With DFT (r2SCAN), we obtain for ZrMn4Cu (space group F-43m) an average DOS within approximately ±0.4 eV of the Fermi level of 1.161 states/eV per atom and a maximum phonon frequency at Γ (simulation cell) of 288.6 cm-1.
Calculations on Al6Pt3Nb2Ta (space group Cmmm) with AM05 yield an average DOS within approximately ±0.4 eV of the Fermi level of 0.448 states/eV per atom.
With rVV10, we obtain for Mo3SnSe2Te6 (space group P3m1) (remark: doubtful) an average DOS within approximately ±0.4 eV of the Fermi level of 0.294 states/eV per atom.
Calculations on Ru2CuPtO8 (space group Immm) (-1.5% biaxial strain in the (100) plane, other dimensions held) with DFT (r2SCAN) yield an average DOS within approximately ±0.4 eV of the Fermi level of 0.578 states/eV per atom, a strain energy per atom of 7.309 meV per atom and an average in-plane normal stress (+ tensile, − compressive) of -7.846 GPa.
Calculations on Ti3ZnIn2 (space group P4/mmm) with HSE12s yield an average DOS within approximately ±0.4 eV of the Fermi level of 0.654 states/eV per atom.
Calculations on Ge2Si3C2 (space group R3m) with DFT-LDA yield an average DOS within approximately ±0.4 eV of the Fermi level of 0.140 states/eV per atom.
Calculations on AgPt3 (space group C2/m) with LDA (VWN) yield an average DOS within approximately ±0.4 eV of the Fermi level of 1.131 states/eV per atom.
With hybrid DFT (HSE06), we obtain for MnP-type vanadium monosulfide an average DOS within approximately ±0.4 eV of the Fermi level of 0.489 states/eV per atom.
Calculations on 1T-NiTe2 (space group P-3m1) with hybrid DFT (HSE06) yield an average DOS within approximately ±0.4 eV of the Fermi level of 0.382 states/eV per atom.
With r2SCAN+rVV10, we obtain for InY2MgO (space group P4/mmm) an average DOS within approximately ±0.4 eV of the Fermi level of 0.482 states/eV per atom.
With DFT (PBEsol), we obtain for Ca2Au2AsP (space group Cm) an average DOS within approximately ±0.4 eV of the Fermi level of 0.260 states/eV per atom, a maximum phonon frequency at Γ (simulation cell) of 344.3 cm-1 and an excess enthalpy over a mechanical mixture of P-6m2 CaAuAs and P-6m2 CaAuP of -0.039 meV per atom.
With mBEEF, we obtain for Pt4InGa3Ge4 (space group P-43m) an average DOS within approximately ±0.4 eV of the Fermi level of 0.298 states/eV per atom.
Calculations on Sc2IrCu (space group Immm) with r2SCAN+SOC yield an average DOS within approximately ±0.4 eV of the Fermi level of 0.540 states/eV per atom.
With r2SCAN+D3(BJ), we obtain for WTaHf2S4Se4 (space group C2/m) an average DOS within approximately ±0.4 eV of the Fermi level of 0.435 states/eV per atom.
Calculations on TiNbSe4 (space group P2/m) with r2SCAN+D3(BJ) yield an average DOS within approximately ±0.4 eV of the Fermi level of 0.494 states/eV per atom and a maximum phonon frequency at Γ (simulation cell) of 314.7 cm-1.
With DFT (r2SCAN), we obtain for PtMo3Nb4 (space group Pmmm) an average DOS within approximately ±0.4 eV of the Fermi level of 0.680 states/eV per atom.
Calculations on Hf8TeSeS2 (space group Imm2) with DFT (r2SCAN) yield an average DOS within approximately ±0.4 eV of the Fermi level of 0.406 states/eV per atom, a maximum phonon frequency at Γ (simulation cell) of 321.1 cm-1 and an excess enthalpy over a mechanical mixture of P-6m2 Hf4SeS and P-6m2 Hf4TeS of 13.35 meV per atom.
Calculations on Pb3Si4Ge7 (space group R3m) with DFT (r2SCAN) yield an average DOS within approximately ±0.4 eV of the Fermi level of 0.139 states/eV per atom.
Calculations on Ir2RuVO8 (space group Immm) with SCAN yield an average DOS within approximately ±0.4 eV of the Fermi level of 0.406 states/eV per atom, a spin polarization P close to the Fermi level of 15.61 % and a highest spin moment of any atom of 1.151 Bohr magnetons.
With DFT (PBEsol), we obtain for BiNi2In2Sb (space group P-4m2) an average DOS within approximately ±0.4 eV of the Fermi level of 0.442 states/eV per atom, a maximum phonon frequency at Γ (simulation cell) of 178.2 cm-1 and an excess enthalpy over a mechanical mixture of F-43m InNiSb and F-43m InNiBi of 0.851 meV per atom.
Calculations on Ba3SrCu4Sb4 (space group C2/m) with r2SCAN+SOC yield an average DOS within approximately ±0.4 eV of the Fermi level of 0.176 states/eV per atom.
Calculations on Ga2In2SbAs3 (space group P4mm) with DFT (PBEsol) yield an average DOS within approximately ±0.4 eV of the Fermi level of 0.364 states/eV per atom and a maximum phonon frequency at Γ (simulation cell) of 217.3 cm-1.
Calculations on SnW3Se4Te4 (space group Pmm2) with rVV10 yield an average DOS within approximately ±0.4 eV of the Fermi level of 0.333 states/eV per atom, a G_Hill of 17.79 GPa, a polycrystalline Young's modulus (Hill) of 46.07 GPa and a Poisson's ratio (Voigt–Reuss–Hill average) of 0.295.
Calculations on vanadium disulfide (space group P63/mmc) with rVV10 yield an average DOS within approximately ±0.4 eV of the Fermi level of 0.550 states/eV per atom, a spin polarization P close to the Fermi level of -10.80 % and a highest spin moment of any atom of 0.735 Bohr magnetons.